SevenNet-0 (machine-learned potential) gives hexagonal ScCo$_{2}$C [P6$_{2}$22, No. 180] a C11 of 184.0 GPa, a C12 of 131.4 GPa, a C13 of 113.9 GPa, a C33 of 186.0 GPa and a C44 of -33.32 GPa. MN15-L gives orthorhombic PbHgSe$_{2}$ [Pmc2$_{1}$, No. 26] an electron effective mass m* of 0.43 m₀.